formula & case & theory & remark & reaction energy without zero-point or thermal corrections [eV] & Gibbs free energy change at 200 °C for gaseous reactants and products each at 1 bar [eV] & Gibbs free energy change at 300 °C for gaseous reactants and products each at 1 bar [eV] & Gibbs free energy change at 400 °C for gaseous reactants and products each at 1 bar [eV] \\
\hline
the reaction Pt(CH3)2(CO)2(g) + chd(g) → Pt(s) + C6H6(g) + 2 CO(g) + 2 CH4(g) & chd: 1,3-cyclohexadiene & rev-vdW-DF2 & this method missed its lab check, putting depositions too far uphill & -0.97 & -2.85 & -3.21 & -3.56 \\
the reaction W((CH3)3CN)2(N(CH3)2)2(g) + 12 HCOOH(g) → W(s) + 24 CO(g) + 27 H2(g) + 2 N2(g) & - & optB88-vdW//rev-vdW-DF2 & this method missed its lab check, putting depositions too far uphill & 33.70 & 0.96 & -4.45 & -9.90 \\
reaction Ir(hfac)(CO)2(g) + 5/2 N2H4(g) → Ir(s) + 2 CO2(g) + 5 HCN(g) + 6 HF(g) & hfac: hexafluoroacetylacetonate & rev-vdW-DF2 & this method missed its lab check, putting depositions too far uphill & 1.11 & -6.57 & -8.00 & -9.43 \\